amorphous SiO$_{2}$ surface with 4.1 OH groups per nm², band of the O-H stretch of OH bonded to Hf (one mode per cell) at the reacting site after the step (O)2HfCl2* + H2O → (O)2HfCl(OH)* + HCl (earlier: HfCl4 binds at O-H and loses Cl as HCl, then the grafted group loses Cl as HCl to another O-H), slab model with a cell area of 1.5 nm²; DFT-PBEsol (remark: not checked against measurements; one small patch, and a learned potential made the glass; the product may have lower forms; rough, from few k-points); IR intensity per cell summed over both in-plane directions 130 km/mol